{"compound": "rubidium nickel hydride Rb2NiH4", "space_group": "I4/mmm, no. 139", "method": "r²SCAN", "calculated band gap [eV]": 1.5}
{"compound": "titanium cobalt silicide TiCoSi", "space_group": "P31m, no. 157", "system": "Re on the Si site (Re_Si) (next to 6 Co and 3 Ti), site fraction 1/9", "method": "HSE06", "electronic density of states near the Fermi level (within about 0.4 eV) [states/eV per atom]": 0.428}
{"compound": "chromium zirconium sulfide Cr2ZrS4", "space_group": "C2/m, no. 12", "system": "(001) surface plane, film 5.4 angstroms in thickness", "method": "LDA+SOC", "WF [eV]": 5.0}
{"compound": "Mg6RhIn2", "space_group": "P31m", "system": "Al substituting for In, 1 in 12", "method": "r²SCAN", "substitutional energy [eV]": 0.5}
{"compound": "Sc-Au-In compound ScAuIn", "system": "(11-20) film, thickness ≈ 9 Å, Al substituted for the outermost In", "method": "PBEsol", "calculated band gap [eV]": 0.0}
{"compound": "lanthanum yttrium selenide La4YSe5", "space_group": "I4/m, no. 87", "system": "(001) surface plane, film 11.9 angstroms in thickness", "method": "r²SCAN", "mean nearest-neighbour distance [Å]": 2.941, "separation of the film's two opposite outermost atomic planes [Å]": 9.504, "smallest interatomic separation [Å]": 2.816}
{"compound": "MnNi2Ga3", "space_group": "P4/mmm", "system": "(110) surface, 5.8 Å film", "method": "PBEsol", "calculated band gap [eV]": 0.0}
{"compound": "potassium thallium iodide KTlI2", "space_group": "C2/m, no. 12", "method": "M08-SO", "calculated band gap [eV]": 5.3}
{"compound": "BS2", "space_group": "P21/c", "method": "rVV10", "formation energy per atom [eV per atom]": -0.5}
{"compound": "Hf2SeS3", "space_group": "Pm, no. 6", "method": "rVV10", "incompressibility [GPa]": 38}
{"compound": "Pd-Ni compound PdNi2", "space_group": "P-3m1, no. 164", "system": "(10-10) surface plane, film 9.0 angstroms in thickness", "method": "vdW-DF2", "WF [eV]": 5.3}
{"compound": "ZrGe2O6", "space_group": "C2/c, no. 15", "system": "Y on the Zr site (Y_Zr), site fraction 1/4", "method": "HSE06", "calculated widest band gap in the vicinity of the Fermi level [eV]": 4.959, "calculated E_LUMO − E_HOMO [eV]": 0.209, "M_tot per cell [Bohr magnetons]": 1, "largest single-site spin moment (m_max) [Bohr magnetons]": 0.367}
{"compound": "PdAuIn", "space_group": "R-3m", "system": "(11-20) surface, 8.8 Å film", "method": "LDA", "WF [eV]": 4.7}
{"compound": "Ti4CrC2N3", "space_group": "R3m", "system": "F substituting for N (site 1 of 3), 1 in 12", "method": "r2SCAN+rVV10", "remark": "doubtful", "M_tot per cell [Bohr magnetons]": 8.475}
{"compound": "Pd-Au-Sn compound Pd15AuSn4", "space_group": "P4/mmm, no. 123", "system": "neutral antisite Pd on the Sn sublattice (Pd_Sn) (site 2 of 2), relative to the pure elements, supercell of 40 atoms", "method": "r2SCAN+SOC", "remark": "doubtful: it includes the strain energy of another functional's geometry", "defect formation energy [eV]": 1.9}
{"compound": "Y-Ir-Ga compound Y2Ir3Ga", "space_group": "R-3m, no. 166", "system": "neutral antisite Ga on the Ir sublattice (Ga_Ir), relative to the pure elements, supercell of 24 atoms", "method": "r2SCAN-L", "remark": "doubtful: it includes the strain energy of another functional's geometry", "defect formation energy [eV]": 0.5}